Relaxed structures from a DFT study of Pd on Si's site at the 90° Shockley partial in Si (Fd-3m)

They can include metastable forms and reference structures, such as a clean host or a free molecule. Learned potentials proposed many of the starting structures, and made any amorphous part.

The defect in the dipole's cell (PdSi575, charge -1, net moment 1 μB), relaxed in r2SCAN:
576
Lattice="18.8602 -18.9094 0.0129 21.0645 18.9094 -0.0214 0 0 15.3992" pbc="T T T"
Si 19.633 -16.151 0.017
Si 21.822 -15.347 0.018
Si 15.054 -13.022 0.009
Si 21.736 -12.989 0.012
Si 17.276 -12.215 0.013
Si 23.921 -12.157 0.011
Si 10.545 -9.879 0.012
Si 17.258 -9.848 0.01
Si 23.904 -9.814 0.007
Si 19.485 -9.056 0.009
Si 19.525 -6.695 0.009
Si 26.144 -6.685 0
Si 8.26 -5.885 0.008
Si 15.071 -5.902 0.003
Si 21.755 -5.9 0.006
Si 28.356 -5.911 0.024
Si 34.829 -3.668 0.01
Si 28.431 -3.562 0.035
Si 15.172 -3.535 0.002
Si 21.87 -3.541 0.004
Si 3.679 -2.755 0.02
Si 17.448 -2.76 0.003
Si 17.744 -0.41 0.011
Si 1.078 0.395 0.033
Si 33.966 2.65 -0.005
Si 20.259 2.744 0.003
Si 7.336 2.792 0.001
Si 13.742 2.893 0.016
Si 29.309 3.42 0.002
Si 22.507 3.542 0.001
Si 36.18 3.518 -0.002
Si 15.951 3.603 0.005
Si 29.347 5.823 0.012
Si 16.013 5.938 0.009
Si 22.615 5.901 0
Si 31.597 6.624 -0.007
Si 18.225 6.705 0.002
Si 24.859 6.679 0.001
Si 18.249 9.05 0.006
Si 24.89 9.046 0
Si 11.643 9.066 -0.01
Si 13.848 9.829 0.025
Si 20.456 9.846 -0.001
Si 27.125 9.831 0.009
Si 20.423 12.201 -0.001
Si 27.102 12.206 -0.001
Si 16.031 12.916 0.002
Si 22.631 12.995 -0.005
Si 22.537 15.354 -0.005
Si 18.113 16.128 -0.002
Si 3.345 -0.396 0.082
Si 7.628 0.429 0.071
Si 13.827 12.162 0.058
Si 30.641 -2.812 0.181
Si 13.348 0.61 0.262
Si 31.283 -0.586 0.716
Si 11.134 0.616 1.254
Si 11.722 -3.428 1.804
Si 33.413 -0.644 1.757
Si 10.575 2.867 1.759
Si 16.306 -16.156 1.934
Si 18.509 -15.351 1.941
Si 18.415 -12.994 1.935
Si 25.022 -12.957 1.922
Si 13.887 -12.268 1.933
Si 20.623 -12.2 1.935
Si 13.89 -9.874 1.926
Si 20.598 -9.843 1.931
Si 27.189 -9.815 1.906
Si 16.13 -9.069 1.936
Si 29.407 -9.09 1.927
Si 9.43 -9.047 1.937
Si 22.807 -9.04 1.933
Si 29.41 -6.77 1.934
Si 16.17 -6.692 1.939
Si 22.843 -6.69 1.93
Si 9.436 -6.641 1.927
Si 18.418 -5.91 1.935
Si 25.058 -5.903 1.924
Si 11.688 -5.828 1.867
Si 25.158 -3.551 1.925
Si 4.834 -3.532 1.948
Si 18.527 -3.546 1.937
Si 20.781 -2.753 1.926
Si 14.06 -2.705 1.906
Si 21.057 -0.401 1.909
Si 27.654 -0.422 1.873
Si 23.331 0.389 1.856
Si 37.704 0.394 1.918
Si 23.616 2.74 1.915
Si 4.071 2.762 1.933
Si 16.964 2.752 1.935
Si 32.716 3.358 1.918
Si 19.191 3.542 1.93
Si 25.905 3.492 1.91
Si 6.222 3.609 1.905
Si 12.709 3.73 1.92
Si 32.713 5.779 1.914
Si 19.296 5.896 1.928
Si 25.983 5.869 1.916
Si 12.732 6.037 1.93
Si 28.244 6.632 1.949
Si 14.947 6.738 1.934
Si 21.519 6.695 1.924
Si 8.34 6.771 1.861
Si 28.262 9.031 1.933
Si 14.953 9.065 1.946
Si 21.554 9.055 1.926
Si 17.157 9.834 1.935
Si 23.778 9.848 1.922
Si 17.124 12.173 1.939
Si 23.755 12.212 1.923
Si 19.312 12.984 1.927
Si 25.978 13.012 1.924
Si 19.217 15.335 1.923
Si 21.399 16.143 1.92
Si 21.077 18.501 1.929
Si 31.604 -6.012 2.029
Si 33.785 -2.936 1.961
Si 27.376 -2.777 1.953
Si 7.058 -2.705 1.956
Si 14.53 -0.375 2.007
Si 4.476 0.415 2.002
Si 16.748 0.398 1.958
Si 30.37 2.63 1.993
Si 31.597 -3.688 2.102
Si 6.79 -0.338 2.107
Si 29.86 0.319 2.32
Si 11.234 -0.342 3.462
Si 34.302 0.33 3.729
Si 9.464 3.685 3.694
Si 26.091 -9.066 3.839
Si 12.775 -9.038 3.843
Si 26.1 -6.737 3.849
Si 12.794 -6.637 3.822
Si 21.86 -3.549 3.849
Si 24.087 -2.756 3.844
Si 10.661 -2.65 3.752
Si 24.312 -0.402 3.816
Si 36.596 -0.42 3.812
Si 26.535 0.368 3.761
Si 33.982 2.694 3.822
Si 13.682 2.782 3.827
Si 22.517 3.54 3.839
Si 36.204 3.525 3.834
Si 22.625 5.904 3.843
Si 9.447 6.009 3.764
Si 31.605 6.626 3.845
Si 24.87 6.687 3.836
Si 24.907 9.063 3.841
Si 27.146 9.866 3.847
Si 27.145 12.257 3.843
Si 22.621 12.986 3.846
Si 22.521 15.343 3.844
Si 19.637 -16.147 3.868
Si 21.824 -15.343 3.869
Si 15.06 -13.018 3.855
Si 21.73 -12.992 3.861
Si 17.283 -12.218 3.859
Si 23.922 -12.193 3.856
Si 10.546 -9.878 3.857
Si 17.262 -9.853 3.857
Si 23.891 -9.849 3.854
Si 19.488 -9.062 3.856
Si 19.526 -6.702 3.855
Si 28.315 -6.033 3.854
Si 15.057 -5.874 3.861
Si 21.751 -5.904 3.854
Si 8.323 -5.804 3.861
Si 28.343 -3.725 3.863
Si 34.84 -3.639 3.906
Si 15.133 -3.497 3.867
Si 8.312 -3.388 3.853
Si 3.656 -2.762 3.865
Si 17.428 -2.746 3.864
Si 3.331 -0.403 3.872
Si 17.726 -0.396 3.917
Si 1.098 0.404 3.851
Si 13.432 0.423 3.9
Si 19.997 0.392 3.865
Si 20.269 2.744 3.851
Si 26.986 2.7 3.865
Si 7.291 2.894 3.857
Si 29.323 3.42 3.945
Si 15.899 3.551 3.855
Si 29.35 5.819 3.901
Si 15.99 5.903 3.858
Si 18.207 6.68 3.853
Si 11.64 6.774 3.852
Si 18.239 9.028 3.855
Si 11.639 9.094 3.86
Si 13.859 9.812 3.882
Si 20.445 9.835 3.851
Si 13.847 12.132 3.917
Si 20.415 12.191 3.851
Si 16.032 12.934 3.878
Si 18.121 16.139 3.852
Si 30.478 -2.865 4.029
Si 7.7 0.604 4.124
Si 29.907 -0.614 4.537
Si 9.905 0.607 5.123
Si 27.696 -0.608 5.526
Si 10.442 2.852 5.627
Si 11.713 -3.437 5.737
Si 33.428 -0.436 5.739
Si 37.711 0.394 5.728
Si 8.354 6.75 5.714
Si 16.294 -16.158 5.789
Si 18.501 -15.359 5.794
Si 18.409 -13 5.789
Si 25.019 -12.943 5.796
Si 13.937 -12.213 5.78
Si 20.618 -12.209 5.788
Si 20.588 -9.853 5.785
Si 13.914 -9.836 5.768
Si 27.195 -9.826 5.76
Si 16.15 -9.052 5.78
Si 22.796 -9.059 5.779
Si 29.401 -9.062 5.795
Si 9.429 -9.05 5.784
Si 16.184 -6.684 5.776
Si 22.822 -6.712 5.781
Si 29.401 -6.739 5.803
Si 9.435 -6.648 5.782
Si 31.608 -6.001 5.847
Si 18.429 -5.908 5.779
Si 25.033 -5.94 5.775
Si 11.683 -5.835 5.761
Si 25.098 -3.605 5.776
Si 4.818 -3.545 5.78
Si 18.54 -3.549 5.777
Si 27.307 -2.892 5.767
Si 20.791 -2.753 5.776
Si 33.713 -2.802 5.794
Si 7.029 -2.707 5.771
Si 14.023 -2.698 5.816
Si 21.067 -0.403 5.782
Si 4.313 0.408 5.826
Si 16.593 0.403 5.844
Si 23.303 0.404 5.758
Si 16.951 2.746 5.782
Si 4.072 2.773 5.783
Si 23.596 2.754 5.771
Si 19.185 3.533 5.773
Si 25.868 3.53 5.764
Si 32.855 3.5 5.779
Si 6.23 3.631 5.8
Si 12.655 3.583 5.754
Si 12.7 5.929 5.763
Si 19.294 5.891 5.775
Si 25.967 5.897 5.768
Si 32.78 5.875 5.768
Si 14.914 6.691 5.786
Si 21.519 6.687 5.769
Si 28.222 6.673 5.789
Si 14.938 9.03 5.803
Si 21.554 9.047 5.772
Si 28.254 9.056 5.776
Si 17.148 9.803 5.783
Si 23.778 9.837 5.768
Si 17.129 12.142 5.786
Si 23.75 12.202 5.768
Si 19.31 12.982 5.777
Si 25.97 13.001 5.766
Si 19.225 15.34 5.776
Si 21.41 16.146 5.774
Si 21.111 18.51 5.757
Si 31.583 -3.678 5.904
Si 6.523 -0.373 5.885
Si 14.269 -0.337 5.946
Si 30.629 2.679 5.861
Si 31.24 0.371 6.167
Si 9.813 -0.373 7.309
Si 26.753 0.341 7.523
Si 10.411 -2.682 7.595
Si 24.444 -0.404 7.63
Si 34.51 0.364 7.637
Si 27.013 2.702 7.65
Si 9.461 3.678 7.587
Si 9.439 6.001 7.642
Si 19.633 -16.151 7.722
Si 21.822 -15.348 7.721
Si 15.065 -13.003 7.714
Si 21.734 -12.991 7.714
Si 17.287 -12.207 7.716
Si 23.919 -12.16 7.712
Si 10.548 -9.868 7.711
Si 17.262 -9.841 7.712
Si 23.9 -9.817 7.708
Si 12.785 -9.057 7.695
Si 19.488 -9.054 7.711
Si 26.108 -9.034 7.686
Si 12.817 -6.67 7.673
Si 19.524 -6.693 7.711
Si 26.134 -6.694 7.7
Si 8.261 -5.883 7.707
Si 15.074 -5.899 7.704
Si 21.753 -5.901 7.708
Si 28.347 -5.925 7.724
Si 28.395 -3.58 7.73
Si 34.816 -3.64 7.693
Si 8.187 -3.51 7.697
Si 15.174 -3.533 7.703
Si 21.862 -3.542 7.707
Si 3.681 -2.754 7.723
Si 17.45 -2.759 7.704
Si 24.097 -2.749 7.699
Si 17.746 -0.409 7.712
Si 36.722 -0.414 7.678
Si 1.078 0.396 7.745
Si 19.987 0.393 7.694
Si 20.256 2.743 7.701
Si 34.004 2.7 7.715
Si 7.336 2.792 7.701
Si 13.741 2.892 7.715
Si 29.322 3.449 7.707
Si 22.501 3.542 7.695
Si 36.215 3.54 7.707
Si 15.951 3.601 7.706
Si 29.352 5.842 7.698
Si 16.014 5.936 7.71
Si 22.613 5.902 7.697
Si 31.606 6.639 7.692
Si 11.644 6.744 7.684
Si 18.226 6.701 7.703
Si 24.855 6.683 7.694
Si 18.251 9.044 7.708
Si 24.889 9.05 7.696
Si 11.643 9.067 7.693
Si 13.85 9.826 7.727
Si 20.456 9.846 7.699
Si 27.122 9.843 7.699
Si 20.424 12.202 7.701
Si 27.1 12.214 7.694
Si 16.026 12.934 7.695
Si 22.632 12.996 7.697
Si 22.539 15.354 7.699
Si 18.109 16.131 7.696
Si 3.345 -0.396 7.789
Si 7.629 0.429 7.772
Si 13.83 12.159 7.762
Si 30.609 -2.853 7.865
Si 13.35 0.609 7.962
Si 31.143 -0.603 8.347
Si 11.135 0.616 8.954
Si 33.33 -0.612 9.398
Si 11.723 -3.426 9.505
Si 10.575 2.867 9.459
Si 18.51 -15.352 9.648
Si 18.415 -12.994 9.64
Si 25.023 -12.955 9.623
Si 13.888 -12.264 9.637
Si 20.623 -12.2 9.637
Si 13.89 -9.87 9.628
Si 20.598 -9.843 9.633
Si 27.189 -9.813 9.608
Si 16.131 -9.068 9.638
Si 29.406 -9.085 9.629
Si 9.43 -9.043 9.638
Si 22.807 -9.039 9.634
Si 29.407 -6.763 9.638
Si 16.17 -6.69 9.64
Si 22.843 -6.689 9.632
Si 9.437 -6.639 9.627
Si 18.418 -5.91 9.637
Si 25.059 -5.901 9.626
Si 11.689 -5.826 9.567
Si 4.835 -3.532 9.65
Si 18.528 -3.545 9.64
Si 25.157 -3.549 9.627
Si 33.757 -2.903 9.634
Si 20.781 -2.753 9.631
Si 14.061 -2.704 9.607
Si 21.059 -0.401 9.615
Si 27.6 -0.414 9.556
Si 23.332 0.39 9.568
Si 37.682 0.391 9.642
Si 23.609 2.743 9.606
Si 4.072 2.763 9.635
Si 16.965 2.751 9.635
Si 32.715 3.372 9.63
Si 19.192 3.54 9.63
Si 25.893 3.501 9.593
Si 6.223 3.611 9.606
Si 12.709 3.729 9.62
Si 32.712 5.79 9.617
Si 19.297 5.894 9.628
Si 25.978 5.877 9.607
Si 12.733 6.037 9.63
Si 14.948 6.737 9.635
Si 21.52 6.694 9.624
Si 28.233 6.66 9.626
Si 8.341 6.773 9.563
Si 28.257 9.049 9.619
Si 14.953 9.065 9.648
Si 21.555 9.054 9.626
Si 17.155 9.838 9.629
Si 23.779 9.847 9.622
Si 17.121 12.178 9.63
Si 23.756 12.211 9.623
Si 19.31 12.986 9.626
Si 25.979 13.011 9.624
Si 19.211 15.338 9.623
Si 21.396 16.143 9.621
Si 21.065 18.5 9.64
Si 16.307 -16.156 9.65
Si 31.6 -6.004 9.725
Si 27.373 -2.77 9.655
Si 7.059 -2.706 9.656
Si 14.532 -0.375 9.708
Si 4.48 0.416 9.704
Si 16.751 0.397 9.66
Si 30.352 2.674 9.689
Si 31.583 -3.678 9.805
Si 6.793 -0.339 9.807
Si 29.782 0.369 9.951
Si 11.234 -0.343 11.162
Si 9.466 3.685 11.394
Si 12.773 -9.039 11.545
Si 26.101 -9.047 11.539
Si 12.794 -6.638 11.523
Si 10.661 -2.65 11.453
Si 24.331 -0.398 11.527
Si 36.524 -0.429 11.517
Si 34.173 0.282 11.467
Si 26.56 0.376 11.483
Si 26.961 2.721 11.547
Si 33.944 2.661 11.541
Si 13.683 2.781 11.527
Si 22.519 3.539 11.538
Si 36.174 3.504 11.54
Si 22.626 5.903 11.543
Si 9.448 6.01 11.464
Si 31.597 6.624 11.549
Si 24.871 6.686 11.536
Si 24.908 9.062 11.541
Si 27.147 9.864 11.548
Si 20.414 12.191 11.55
Si 27.145 12.255 11.544
Si 22.62 12.985 11.546
Si 22.519 15.341 11.544
Si 18.107 16.141 11.549
Si 19.641 -16.146 11.571
Si 21.827 -15.34 11.571
Si 15.046 -13.035 11.559
Si 21.734 -12.988 11.562
Si 17.272 -12.227 11.562
Si 23.927 -12.185 11.557
Si 10.545 -9.879 11.559
Si 17.258 -9.859 11.558
Si 23.9 -9.838 11.555
Si 19.485 -9.065 11.558
Si 19.527 -6.703 11.556
Si 26.12 -6.713 11.55
Si 28.336 -5.988 11.557
Si 15.056 -5.875 11.563
Si 21.754 -5.903 11.556
Si 8.323 -5.805 11.562
Si 28.393 -3.665 11.565
Si 34.825 -3.633 11.582
Si 15.132 -3.497 11.569
Si 21.867 -3.547 11.553
Si 8.312 -3.39 11.554
Si 3.655 -2.765 11.565
Si 24.097 -2.751 11.55
Si 17.427 -2.746 11.566
Si 3.332 -0.405 11.571
Si 17.728 -0.397 11.621
Si 1.1 0.404 11.551
Si 13.432 0.423 11.6
Si 20.001 0.392 11.571
Si 20.271 2.744 11.552
Si 7.292 2.894 11.557
Si 29.261 3.491 11.609
Si 15.9 3.551 11.556
Si 15.991 5.903 11.559
Si 29.329 5.866 11.573
Si 18.208 6.682 11.551
Si 11.64 6.775 11.551
Si 18.239 9.031 11.551
Si 11.638 9.095 11.559
Si 13.856 9.818 11.58
Si 20.446 9.835 11.55
Si 13.84 12.141 11.616
Si 16.024 12.94 11.563
Si 30.527 -2.763 11.728
Si 7.703 0.604 11.824
Si 30.061 -0.433 12.166
Si 9.907 0.607 12.823
Si 27.813 -0.559 13.223
Si 10.443 2.852 13.327
Si 11.712 -3.438 13.438
Si 37.69 0.385 13.414
Si 8.354 6.752 13.413
Si 21.097 18.508 13.446
Si 16.283 -16.167 13.488
Si 18.492 -15.362 13.492
Si 18.407 -13.003 13.488
Si 25.021 -12.942 13.495
Si 13.906 -12.243 13.481
Si 20.617 -12.207 13.487
Si 13.901 -9.858 13.468
Si 20.592 -9.85 13.485
Si 27.196 -9.823 13.459
Si 9.427 -9.054 13.486
Si 16.139 -9.064 13.48
Si 22.802 -9.05 13.479
Si 29.399 -9.058 13.492
Si 9.434 -6.651 13.483
Si 16.179 -6.693 13.476
Si 22.836 -6.701 13.48
Si 29.401 -6.735 13.502
Si 31.599 -5.986 13.546
Si 18.426 -5.912 13.479
Si 25.05 -5.918 13.475
Si 11.682 -5.836 13.461
Si 18.539 -3.552 13.478
Si 25.139 -3.578 13.477
Si 4.818 -3.55 13.48
Si 20.791 -2.754 13.477
Si 27.356 -2.841 13.472
Si 33.737 -2.848 13.506
Si 7.028 -2.709 13.47
Si 14.021 -2.699 13.517
Si 33.285 -0.542 13.494
Si 21.076 -0.404 13.487
Si 4.316 0.408 13.523
Si 16.592 0.404 13.544
Si 23.317 0.401 13.468
Si 30.469 2.64 13.465
Si 16.953 2.746 13.483
Si 4.075 2.773 13.483
Si 23.596 2.753 13.473
Si 32.756 3.414 13.475
Si 19.188 3.535 13.473
Si 25.865 3.53 13.469
Si 6.232 3.632 13.5
Si 12.656 3.584 13.453
Si 32.745 5.818 13.471
Si 12.701 5.929 13.462
Si 19.294 5.893 13.475
Si 25.966 5.896 13.471
Si 14.914 6.694 13.484
Si 21.521 6.686 13.47
Si 28.221 6.668 13.497
Si 14.936 9.033 13.5
Si 21.555 9.047 13.472
Si 28.253 9.052 13.481
Si 17.146 9.808 13.477
Si 23.779 9.835 13.469
Si 17.124 12.147 13.476
Si 23.75 12.199 13.468
Si 19.307 12.981 13.474
Si 25.971 12.996 13.468
Si 19.217 15.337 13.473
Si 21.403 16.145 13.469
Si 31.583 -3.662 13.604
Si 6.525 -0.374 13.583
Si 14.268 -0.337 13.645
Pd 31.186 0.449 13.973
Si 9.813 -0.374 15.009
Si 26.807 0.339 15.227
Si 10.41 -2.682 15.295
Si 24.479 -0.405 15.334
Si 34.481 0.313 15.317
Si 9.461 3.678 15.286
Si 9.439 6.001 15.34
Si 12.78 -9.063 15.394
Si 26.111 -9.028 15.384
Si 12.815 -6.675 15.372
Si 8.186 -3.511 15.397
Si 24.108 -2.746 15.395
Si 36.713 -0.419 15.366
Si 19.985 0.394 15.39
Si 27.009 2.701 15.361
Si 11.644 6.743 15.381
